DFT results

With r²SCAN, we obtain for an O-vacancy defect close to the HfO2-on-GaAs(001) interface (GaAs termination: Ga) (2.3 Å into the amorphous HfO2 from interface 2, the lower cation-terminated (001) face of GaAs against HfO2, at a site bonded to 3 Hf) (remark: one site in one model; one charge is only metastable; the defect moves or rebonds away from this site; not converged with the cell's size; a charge may be bound only by the small cell; a lower structure may be missing; the same calculation in HSE06 missed its lab check) a thermodynamic charge transition level ε(+2/+1) referenced to the GaAs valence band maximum of 3.13 eV.

With HSE, we obtain for V_As near the interface of coherently strained Al0.25Ga0.75As on GaAs(001) (2.1 Å into the Al0.25Ga0.75As from interface 1, at a site bonded to 1 Al + 3 Ga) (remark: one site in one model; a metastable level; not converged with the cell's size; this method missed its lab check) a thermodynamic charge transition level ε(0/-1) referenced to the GaAs valence band maximum of 0.62 eV, an energy from the 0/-1 defect transition level up to the GaAs CBM of 0.62 eV, a thermodynamic charge transition level ε(0/-1) referenced to the Al0.25Ga0.75As valence band maximum of 0.76 eV, an energy from the 0/-1 defect transition level up to the Al0.25Ga0.75As CBM of 0.81 eV, a thermodynamic charge transition level ε(-1/-2) referenced to the GaAs valence band maximum of 1.15 eV and an energy from the -1/-2 defect transition level up to the GaAs CBM of 0.10 eV.

Calculations on an O-vacancy defect close to the Al2O3-on-GaAs(001) interface (GaAs termination: Ga) (5.9 Å into the amorphous Al2O3 from interface 2, the lower cation-terminated (001) face of GaAs against Al2O3, at a site bonded to 3 Al) with HSE (remark: one site in one model; one charge is only metastable; the glass itself may hold the carrier; includes a wider rearrangement of the stack; a lower structure may be missing; this method missed its lab check) yield a thermodynamic charge transition level ε(+2/0) referenced to the GaAs valence band maximum of 1.58 eV, an energy from the +2/0 defect transition level up to the GaAs CBM of -0.33 eV, a defect level (+2/0) above EV of a-Al2O3 of 4.31 eV and a depth of the (+2/0) defect level below the conduction band edge of amorphous Al2O3 of 1.13 eV.

Calculations on phosphorus vacancy near the heterointerface of pseudomorphic In0.5Ga0.5P grown on GaAs(001) (6.3 Å into the In0.5Ga0.5P from interface 1, at a site bonded to 2 Ga + 2 In) with HISS (remark: one site in one model; a metastable level in HSE06; includes a wider rearrangement of the stack; the same calculation in HSE06 missed its lab check) yield a thermodynamic charge transition level ε(-2/-3) referenced to the GaAs valence band maximum of 1.52 eV.